Computed values

With HSE06 on r2SCAN+rVV10 geometries, we obtain for polar orthorhombic (Pca21) HfO2 with Ti on 6.25% of the cation sites ((001) film at -1% biaxial strain, one quasi-random Hf30Ti2O64 cell) (remark: not checked against measurements) a computed band gap Eg (counting any defect levels) of 4.71 eV.
With transition-state theory on optB88-vdW//r2SCAN+rVV10, we obtain for the reaction NH2* + PhSH → SPh* + NH3 (PhSH = benzenethiol) on amorphous Si3N4 with 4.3 NH2 and 4.3 NH per nm² (1.16 nm² cell, gas at 10 Pa) (remark: r2SCAN+rVV10 missed its lab check on sticking probabilities; a lower path may exist; its edge-sharing tetrahedra may be unusually reactive; one patch of a glass that a learned potential made; the slab has a lower form) a log₁₀ of the net reaction rate per surface site (s⁻¹) at 150 °C, side reactions ignored of -3.6, a log₁₀ of the net reaction rate per surface site (s⁻¹) at 250 °C, side reactions ignored of -3.1, a log₁₀ of the net reaction rate per surface site (s⁻¹) at 350 °C, side reactions ignored of -2.7 and a log₁₀ of the net reaction rate per surface site (s⁻¹) at 450 °C, side reactions ignored of -2.5.
With harmonic transition-state theory on r2SCAN+rVV10//rev-vdW-DF2, we obtain for the reaction Rh(CH2CHCH2)(CO)2* → Rh(CH2CHCH)(CO)2* + H* on Al/Rh-terminated RhAl(110) (remark: the same calculation in rev-vdW-DF2 missed its lab check on barriers) a log10(kf/s⁻¹) at 200 °C of 3.1, a log10(kf/s⁻¹) at 300 °C of 4.8, a log10(kf/s⁻¹) at 400 °C of 6.1, a 300 °C reverse rate constant per site at unit coverages, log10(k/s⁻¹) of 3.9 and a log10 of the reactive sticking coefficient at 300 °C of 0.0.
With HSE06 on r2SCAN geometries, we obtain for an O atom (bonded to 1 In and 2 Zn; 3.44 Å from the defect) at interstitial H (charge -1; as H on metal; nearest metals Ga at 1.8 Å, In at 1.8 Å, Zn at 2.5 Å, In at 2.8 Å and Ga at 2.8 Å) in amorphous mixed oxide of indium, gallium and zinc in the atomic proportions 4:2:3 (remark: such values missed their lab check; a learned potential made the glass; usually not the lowest form at this charge) a NQCC C_Q for ¹⁷O of 4.76 MHz.
With HSE06, we obtain for antisite silicon on the carbon sublattice in 4H-SiC (4H polytype, charge +1, spin 1/2, on the quasi-cubic site of C, about C1 symmetry, nucleus: Si with 3 C at 1.87 to 1.88 Å and 1 Si at 2.16 Å, 2.16 Å from the atom with the most spin) a local spin population from Voronoi analysis of 0.001 electrons, an integrated s spin density inside the atomic PAW sphere of -0.001 electrons, a PAW-sphere p spin population of the atom of -0.003 electrons and a d-projected spin magnetization within the atom's PAW sphere of 0.003 electrons.
Calculations on gaseous Sb(CF3)3 (name: tris(trifluoromethyl)antimony) with ωB97X-D3(BJ) yield a ZPVE of 1.138 eV.
With B3LYP-D4/C-PCM, we obtain for the fourth transition state in the aqueous cleavage of the Ge-O bond of Ge(OH)3-OSiH3 (a cluster model of SiGe's oxide) by NH3 (3 further explicit waters, etchant at 1 mol/L, associative path; at this point: Ge-O breaks) a Ge(central)–O(leaving) bond length of 2.538 Å and an imaginary-mode frequency νi (magnitude) of 42 cm^-1.
With DLPNO-CCSD(T)/CBS//B3LYP-D4 plus ωB97M-V/SMD solvation, we obtain for SiH(SiH3)2-Cl + OH⁻ (Si-Cl cleavage in water, cluster model of halogen-etched Si) (with 3 extra water molecules treated explicitly, 1 mol L⁻¹ etchant, direct pathway involving no adduct) (remark: this method missed its lab check; the change with temperature is unreliable; rough, as its top isn't a saddle) a log10 k (Eyring, per bond, k in s⁻¹, 80 °C, 1 M etchant) of 4.9.